First-principles data

Crystal & Symmetry & System & Theory & Remark & Result & experiment \\
\hline
SbSn$_3$Y$_2$ & I4$_1$/amd & neutral yttrium vacancy (VY), 24-atom cell & OFR2 & - & DOS within ~0.4 eV of E$_F$ 0.496 states/eV per atom & - \\
AuBaScTe$_3$ & P2$_1$/m & - & hybrid DFT (HSE06) & - & ΔE$_f$ -1.33 eV per atom & - \\
silver(I) sulfide (Ag$_2$S) & P2$_1$2$_1$2$_1$ & (100) face, 8.8 Å film & HISS & - & CBM depth below vacuum 3.70 eV & Ag2S (P21/c): electron affinity = 3.66 eV \\
ZrS3 & P21/m & Ag substituting for Zr, 1 in 8 & DFT-LDA & doubtful: the moment doesn't fit the electron count, so bands are partly filled on this k-mesh & total spin moment per cell 0.784 Bohr magnetons; largest local spin magnetic moment μ$_{spin}$ 0.156 Bohr magnetons & - \\
AsPdRu & F$\bar{4}$3m & - & optB86b-vdW & - & DOS within ~0.4 eV of E$_F$ 0.554 states/eV per atom & - \\
TiV5S6 & P-31m & - & DFT (PBEsol) & - & DOS within ~0.4 eV of E$_F$ 0.749 states/eV per atom & - \\
Cd$_5$MgS$_2$Te$_4$ & P3m1 & phosphorus on the tellurium site (PTe) (site 3 of 4), 1 in 12 & hybrid DFT (HSE06) & doubtful: the run may have ended in a false, metastable or unconverged electronic or spin state & calculated largest energy gap near the Fermi level 1.037 eV; total spin moment per cell 0.000 Bohr magnetons; largest local spin magnetic moment μ$_{spin}$ 0.025 Bohr magnetons & - \\
orthorhombic ordered RuCl₂.₅I₀.₅ & Amm2 & Sn at the Ru position, 1 in 8 & r²SCAN+rVV10 & - & unit cell dimension a 5.812 Å; b-axis lattice constant 10.73 Å; lattice parameter c 6.461 Å; ⟨d⟩ from the doped site to its 8 NNs 2.668 Å; change in cell volume per atom 4.043 % & - \\
orthorhombic Mg₃Y₂CuAu & Amm2 & - & PET-OMat-S (machine-learned potential) & - & bulk modulus 49 GPa & - \\
Zr5Ru4Ni & P4/mmm & (110) surface, 6.8 Å film & r²SCAN+rVV10 & - & electron work function 4.31 eV & - \\
Sc5Zn4Al & P4/mmm & (101) surface, 6.5 Å film & DFT (PBEsol) & - & electron work function 3.59 eV & - \\
LiNaO$_2$Zn & C2/m & (100) face, 10.5 Å film & r²SCAN+D3(BJ) & - & γ$_{surf}$ 0.77 J m⁻² & - \\
Ti2ZrMoSe8 & - & neutral Ti vacancy in a sheet, 24-atom cell & DFT (PBEsol) & - & DOS within ~0.4 eV of E$_F$ 0.411 states/eV per atom; total spin moment per cell 0.000 Bohr magnetons; largest local spin magnetic moment μ$_{spin}$ 0.000 Bohr magnetons & - \\
AuCu$_2$GaSc$_4$ & R$\bar{3}$m & - & DFT (r2SCAN) & - & DOS within ~0.4 eV of E$_F$ 0.657 states/eV per atom & - \\
B7P2As3Sb2 & R3m & Ge substituting for P (site 1 of 2), 1 in 6 & DFT (r2SCAN) & - & unit cell dimension a 3.441 Å; lattice parameter c 59.03 Å; ⟨d⟩ from the doped site to its 4 NNs 2.131 Å; change in cell volume per atom 0.534 % & - \\
Sc3Ni8In & R3m & - & DFT (PBEsol) & doubtful: it relaxed to a cell whose proportions differ from the given one's by over 8% & DOS within ~0.4 eV of E$_F$ 0.827 states/eV per atom & - \\
AlCuHfRh & F$\bar{4}$3m & (110) face, 6.6 Å film & DFT (PBEsol) & - & γ$_{surf}$ 1.81 J m⁻² & - \\
cupric hexafluorosilicate (CuSiF$_6$) & P$\bar{1}$ & - & RS-DDH & - & calculated largest energy gap near the Fermi level 5.897 eV; calculated energy separation between the highest filled and lowest empty states 5.897 eV; largest local spin magnetic moment μ$_{spin}$ 0.879 Bohr magnetons & - \\
orthorhombic Mo₃ReS₄Se₄ & Pmm2 & point defect Hᵢ[0], 24-atom cell, from the pure elements & r²SCAN+D3(BJ) & - & formation energy 1.40 eV & - \\
ordered Ba$_{0.5}$Sr$_{0.5}$Te & R3m & arsenic on the tellurium site (AsTe) (site 2 of 2), 1 in 14 & DFT (PBEsol) & doubtful: the moment doesn't fit the electron count, so bands are partly filled on this k-mesh & total spin moment per cell 0.754 Bohr magnetons; largest local spin magnetic moment μ$_{spin}$ 0.408 Bohr magnetons & - \\
Ag2Zn2TeO6 & C2/m & (010) surface, 4.6 Å film & r²SCAN+D3(BJ) & - & calculated direct gap E$_g$,dir 1.777 eV & - \\
ordered SnSi$_{2.5}$Ge$_{0.5}$C$_3$ & R3m & nitrogen on the carbon site (NC) (site 4 of 6), 1 in 18 & DFT-LDA & doubtful: it includes the strain energy of another functional's geometry & substitution energy E$_{sub}$ -0.56 eV & - \\
wurtzite-derived magnesium germanium nitride & - & titanium on the germanium site (TiGe), 1 in 8 & DFT (r2SCAN) & - & substitution energy E$_{sub}$ -2.82 eV & - \\
TiRu6Al5 & Cmmm & - & optPBE-vdW & - & DOS within ~0.4 eV of E$_F$ 0.731 states/eV per atom & - \\
Ba$_2$S$_3$SeTi & Immm & chlorine on the selenium site (ClSe), 1 in 5 & hybrid DFT (HSE06) & doubtful: a missing or small moment may come from starting with too little spin, or none & calculated largest energy gap near the Fermi level 0.659 eV; calculated energy separation between the highest filled and lowest empty states 0.000 eV; total spin moment per cell 0.000 Bohr magnetons; largest local spin magnetic moment μ$_{spin}$ 0.000 Bohr magnetons & - \\
BaGa$_2$Ir & R$\bar{3}$m & - & r²SCAN+SOC & - & DOS within ~0.2 eV of E$_F$ 0.628 states/eV per atom; average electron speed at the Fermi level 5.141 10⁵ m/s & - \\
Ag8Sb & I4/mmm & (100) surface, 17.4 Å film & DFT (r2SCAN) & - & calculated band gap E$_g$ 0.00 eV & - \\
AsIn$_2$N & Pmc2$_1$ & (110) face, 6.7 Å film & hybrid DFT (HSE06) & - & valence band maximum below the vacuum level 5.56 eV & - \\
SrMg2Rh2 & P4/mbm & (100) surface, 11.6 Å film & hybrid DFT (HSE06) & - & calculated band gap E$_g$ 0.00 eV & - \\
Ag$_2$BaGeSSe$_3$ & P1 & - & DFT (r2SCAN) & - & unit cell dimension a 6.471 Å; b-axis lattice constant 6.533 Å; lattice parameter c 6.533 Å & - \\
HfMgN$_2$ & R$\bar{3}$m & phosphorus on the nitrogen site (PN), 1 in 14 & hybrid DFT (HSE06) & - & calculated largest energy gap near the Fermi level 1.809 eV; calculated energy separation between the highest filled and lowest empty states 1.809 eV & - \\
BeZnTe2 & Pmc21 & - & PET-MAD-S 1.6+D3(BJ) (machine-learned potential) & - & Voigt–Reuss–Hill shear modulus 30.88 GPa; modulus of elasticity (Hill average) 77.43 GPa; Poisson's ratio (Voigt–Reuss–Hill average) 0.254; aggregate compressional wave velocity V$_P$ 4.140 km s⁻¹; transverse wave speed c$_T$ in a polycrystalline solid 2.378 km s⁻¹; θ$_D$^el 268.7 K & - \\